Simulation summary

Ta2VC2, slab model of the (11-20) surface, ~9 Å thick, indexed on the ordered crystal's axes
functional: HSE06
work function: 3.39 eV

Hf3SnO8 (P2), vanadium at the Hf position (site 1 of 3), 1 out of 6
functional: PBEsol
net spin moment of the cell: 1 μB
largest spin moment on one atom: 0.778 μB

Li3TaO4 (I-43m), Mg_{Li}, 1 out of 12
functional: r2SCAN
net spin moment of the cell: 1 μB
largest spin moment on one atom: 0.316 μB

(100) Sr2CuGaO3S surface (P4/nmm), thickness t = 9.6 Å
functional: PBEsol
electron affinity: 3.11 eV

PdSbF6 (Fm-3m), neutral V_{Pd}, 32-atom supercell, elemental reference states
functional: r2SCAN+SOC
defect formation energy: -1.09 eV

HfPtSe3Te (C2/m), sheet, 2 layers
functional: r2SCAN+D3(BJ)
work function: 4.77 eV

(110) Hf2InB2 surface (Cmmm), thickness t = 9.1 Å
functional: HSE06
remark: doubtful: it includes the strain energy of another functional's geometry
surface energy: 2.30 J/m²

HgGeSe (P2_1/m)
functional: PBEsol
energy of formation: -0.13 eV per atom

NbW2Mo8 (C2/m)
functional: PET-OMat-S (machine-learned potential)
bulk modulus: 250 GPa

(100) Mg2LaInSi surface (I4mm), thickness t = 6.6 Å
functional: r2SCAN
remark: doubtful
density of states within about 0.2 eV of the Fermi level: 0.693 states/eV per atom

(100) CsGaBr4 surface (Pnma), thickness t = 18.2 Å
functional: r2SCAN
surface energy: 0.10 J/m²

ZrTaV2Ge2 (P4mm), Hf_{Zr}, 1 out of 4
functional: r2SCAN
density of states within about 0.4 eV of the Fermi level: 0.441 states/eV per atom

Al2InAs3 (Cmc2_1)
functional: r2SCAN+rVV10
hole mass (harmonic mean over directions): 0.267 m_e
energy of mixing from InAs and AlAs in the P63mc structure: -2.263 meV/atom

Si6GeSn5 (Cm), neutral Ge_{Sn} (site 3 of 5), simulation box of 36 atoms
functional: HSE06
density of states within about 0.4 eV of the Fermi level: 0.053 states/eV per atom

CaNi2P2O8 (R-3)
functional: r2SCAN+rVV10
largest spin moment on one atom: 1.701 μB

Hf4TiSSe9 (Cm), nanosheet, 2-layer-thick film
functional: r2SCAN+D3(BJ)
ionization potential: 5.82 eV